Computed values

DFT-PBEsol predicts that monoclinic Al2Fe8Si (C2/m, No. 12) (spins alternating (010) planes) has a theoretical density of 7.297 g/cc and a mean nearest-neighbour distance of 2.373 Å.
DFT-HSE06 predicts that hexagonal In5PdY3 (P-62m, No. 189) has a bulk modulus B_0 of 76 GPa.
DFT-r2SCAN gives Sn3Si (Pmma) a formation energy from the elements of 0.1 eV/atom.
TPSS predicts that hexagonal B2CaLaNi6Pt2 (P6/mmm, No. 191) (+2% biaxial strain in the (0001) plane) has a DOS near E_F (about ±0.4 eV) of 0.490 states/eV per atom.
DFT-r2SCAN gives tetragonal Mn4Pd5 (I4/mmm, No. 139) (on the lattice of Mn4Co5) a DOS near E_F (about ±0.2 eV) of 1.030 states/eV per atom.
RPA@r2SCAN predicts that hexagonal Se6Ta2W (P-6m2, No. 187) has a formation energy from the elements of -0.8 eV/atom.
rev-vdW-DF2 gives monoclinic Pt3S8Sn (C2/m, No. 12) an average electron effective mass of 0.38 m₀.
r2SCAN+rVV10 gives rhombohedral CoPd2Sc4Zn (R-3m, No. 166) a formation energy from the elements of -0.6 eV/atom.
PET-OMat-S (machine-learned potential) gives orthorhombic AgCuNbW (Pmm2, No. 25) a volume per atom of 16 Å³ per atom.
DFT-HSE06 gives cubic Co2InMn (Fm-3m, No. 225) (on the lattice of MnCo2Al) (remark: doubtful) a bulk modulus B_0 of 154 GPa.
SevenNet-l3i5 (machine-learned potential) gives trigonal C5NbSi3V (P3m1, No. 156) a bulk modulus B_0 of 189 GPa.
DFT-HSE06 gives MnSe2 (P-3m1) (spins parallel) a calculated band-gap energy of 0.0 eV.